{"compound": "O vacancy in the vicinity of the a-HfO2/a-La2O3 interface", "system": "4.1 Å from interface 2 in a-HfO2, coordinated by 3 Hf", "method": "HISS", "remark": "one site in one model; shallow levels aren't counted; a nearby site is lower; a lower state of another sort isn't counted; a lower structure may be missing", "stable charge with the Fermi level at the VBM of amorphous La2O3 [e]": 2, "stable charge with the Fermi level at the CBM of amorphous La2O3 [e]": -2}